First-principles data

V5Mo7 (C2/m) was studied in HSE12s, where its near-Fermi-level density of states (DOS, window half-width ≈ 0.4 eV) equals 0.595 states/eV per atom. Within DFT-PBEsol, Sn6MgBa2 (P-3m1, no. 164) is found to have a lowest zone-centre optic mode frequency (negative when imaginary) of 55.61 1/cm. Within DFT-r2SCAN, a (0 1 0)-oriented surface of Bi2CaO4 (Fdd2, no. 43) (6.0-Å-thick slab) is found to have an electron affinity of 2.63 eV. The (10-10) surface of BaPd2Ga (P63/mmc) (11.4 Å film) was studied in PET-OMat-S (machine-learned potential), where its surface energy equals 0.93 J m-2. Within DFT-HSE06, a neutral native Cu interstitial in Ga9Cu2Sc3 (Immm, no. 71) (pure-element reservoirs, 42-atom supercell) (remark: doubtful: it includes the strain energy of another functional's geometry) is found to have a formation energy of 1.37 eV. A neutral Cs vacancy in CsRbCa2Bi2 (P4mm) (24-atom cell) was studied in BLYP (remark: doubtful), where its M_tot per cell equals 0.004 μB and its highest spin moment of any atom equals 0.000 μB. A (1 0 0)-oriented surface of ZnPt5Sc2 (Pbam, no. 55) (13.9-Å-thick slab) was studied in DFT-r2SCAN, where its near-Fermi-level density of states (DOS, window half-width ≈ 0.2 eV) equals 0.285 states/eV per atom. Neutral Ta on the Nb site in Nb2Ta4HfC7 (C2/m, no. 12) (pure-element reservoirs, 28-atom supercell) was studied in PET-OMAD-S (machine-learned potential), where its formation energy equals -0.11 eV. A neutral Ge vacancy defect (site 1 of 7) in SnGe (R3m, no. 160) (calculated in a cell of 42 atoms) was studied in HISS, where its near-Fermi-level density of states (DOS, window half-width ≈ 0.4 eV) equals 0.152 states/eV per atom. Within HISS, a Ga dopant on an Al site (next to 4 Pt) in Al3CuPt2 (P-4m2, no. 115) (substitution level 1/12) is found to have a near-Fermi-level density of states (DOS, window half-width ≈ 0.4 eV) of 0.303 states/eV per atom. A neutral Te vacancy in Pb7Se5Te2 (C2/m) (42-atom cell) was studied in DFT-HSE06, where its calculated largest Eg near the Fermi energy equals 0.469 eV and its calculated energy gap between occupied and unoccupied states equals 0.201 eV. Within DFT (LDA), P substituting for S (site 2 of 2) in In7GaSe6S2 (Pm) (1 in 4) (remark: doubtful: it includes the strain energy of another functional's geometry) is found to have a substitution energy E_sub of 1.96 eV.